Calculated properties

DFT (PBEsol) gives the (001) surface of LaTiGe2 (Cmcm) (6.2 Å film) a mean distance to the nearest neighbour of 2.707 Å, a distance between the film's outermost nuclei of 4.504 Å and a shortest distance between two atoms of 2.512 Å. HSE06 hybrid DFT gives the (001) surface of TiV3O8 (Immm) (9.8 Å film) a largest spin moment on one atom of 1.155 μB. HSE06@PBE gives the (100) surface of KMgAs (P4/nmm) (4.6 Å film) a theoretical band gap of 1.60 eV. PBE0 gives Hg3Zn2CdS3Se3 (P31m) a theoretical widest gap near the Fermi level of 1.970 eV and a theoretical gap between filled and empty levels of 1.970 eV. r2SCAN meta-GGA gives the (10-10) surface of cinnabar-type HgTe (film 13.7 angstroms in thickness) (remark: doubtful: it includes the strain energy of another functional's geometry) a surface energy of 0.25 J/m². r2SCAN meta-GGA predicts that GaAl3PSbAs2 (Pm) has a formation energy of -0.48 eV per atom. DFT (PBE) predicts that W2C (Pbcn) has a density of states within about 0.4 eV of the Fermi level of 0.490 states/eV per atom. r2SCAN meta-GGA gives an As substitutional on P (As_P) (3-fold site) in Au2P3 (C2/m) (x_As = 5.56%) a lattice constant a of 5.895 Å, a lattice constant b of 14.47 Å, a lattice constant c of 4.759 Å, a mean distance from the doped site to its 3 nearest neighbours of 2.355 Å and a change in volume per atom of 0.865 %. PET-OMat-S (machine-learned potential) gives the (010) surface of HfTiNbN3 (Imm2) (6.5 Å film) a surface energy of 1.09 J/m². vdW-DF-cx gives the (110) surface of ThSiO4 (I41/amd) (12.6 Å film) a theoretical smallest direct gap of 4.201 eV. PET-OMat-S+D3(BJ) (machine-learned potential) gives a neutral S vacancy defect (Vac_S) (site 2 of 4) in WMoS4 (R3m) (24-atom supercell, elemental reference states) a formation energy of 3.41 eV. r2SCAN+rVV10 predicts that Fe substituting for Mn in rutile MnF2 (P42/mnm) (1 in 8) has a net spin moment of the cell of 1 μB and a largest spin moment on one atom of 4.212 μB. PET-MAD-S 1.6+D3(BJ) (machine-learned potential) gives Cs2FI (P4/mbm) an elastic constant C44 of 7.54 GPa. SevenNet-l3i5 (machine-learned potential) gives LuNi2B2C (I4/mmm) a formation energy of -0.55 eV per atom. DFT (PBE) predicts that the (11-20) surface of NbSbF (R3m) (film 6.1 angstroms in thickness) has a surface energy of 0.16 J/m². DFT (PBEsol) predicts that CsTiI3 (Pm-3m) has a formation energy of -1.14 eV per atom. PET-OMat-S+D3(BJ) (machine-learned potential) gives the (11-20) surface of NaSbTe2 (R-3m) (film 10.9 angstroms in thickness) a surface energy of 0.57 J/m². MACE-MPA-0 (machine-learned potential) gives the (110) surface of TiRuO4 (I4_1md) (film 4.6 angstroms in thickness) a surface energy of 0.91 J/m². DFT (PBEsol) gives the (11-20) surface of hexagonal InN (film 5.3 angstroms in thickness) a surface energy of 1.50 J/m². r2SCAN+rVV10 predicts that a neutral Sn vacancy defect (Vac_Sn) (site 1 of 3) in Au5CuSn6 (P-3m1) (36-atom supercell, elemental reference states) (remark: doubtful) has a formation energy of 1.25 eV. r2SCAN+D3(BJ) predicts that NbW2MoSe8 (Pmm2) has a density of states within about 0.4 eV of the Fermi level of 0.234 states/eV per atom. r2SCAN meta-GGA predicts that a Ga substitutional on In (Ga_In) in InF3 (R-3c) (on 1 of 8 sublattice sites) has a substitution energy of -0.24 eV. DFT (PBE) predicts that a Ti substitutional on Sn (Ti_Sn) (site 2 of 2) in SnO2 (Cmmm) (-2.4% biaxial strain in the (110) plane, 1/8 doping) has a substitution energy of -4.15 eV. r2SCAN+rVV10 gives CdZn3S3Se (R3m) a formation energy of -0.90 eV per atom. r2SCAN meta-GGA gives a neutral Ca vacancy defect (Vac_Ca) in CaPd2P2 (I4/mmm) (25-atom supercell, elemental reference states) a formation energy of 3.40 eV. DFT (PBEsol) gives the (100) surface of ZrO2 (C2/m) (film 19.0 angstroms in thickness) an ionization energy of 7.06 eV. vdW-DF2 predicts that Ir substituting for Ni in TiNiSn (I-4m2) (under +0.75% of biaxial strain in the (001) plane, 1 in 8) (remark: doubtful: it includes the strain energy of another functional's geometry) has a substitution energy of 0.00 eV. DFT-LDA gives the (001) surface of B20 MnSi (P2_13) (film 9.1 angstroms in thickness) a magnetic moment of 0.81 μB per atom. DFT (PBEsol) predicts that the (010) surface of GaAlNP (Cm) (film 8.7 angstroms in thickness) has a theoretical smallest direct gap of 0.814 eV. PBE+D3(BJ) gives 4H-SnS2 (P63mc) a volume of 22.5 Å³ per atom. DFT (PBE) predicts that the (10-10) surface of TaN (P6_3/mmc) (film 10.0 angstroms in thickness) has a work function of 4.29 eV. In the lab, TaN (phase not stated) shows a work function of 4.3 eV (film, approximate, gate metal). DFT (PBEsol) predicts that the (010) surface of TaNbO5 (P2_1/m) (film 7.7 angstroms in thickness) has an ionization energy of 6.51 eV.